Calculated properties

Calculations on the (100) surface of AcZnAsO [P4/nmm] (8.3 Å film) with mTASK yield a conduction band minimum below the vacuum level of 1.4 eV. Calculations on a neutral vacant Ge site (10-fold site) in BaPd6Ge4 [P-6m2, no. 187] (33-atom cell, from the pure elements) with DFT (PBEsol) yield a formation energy E_f of 1.6 eV.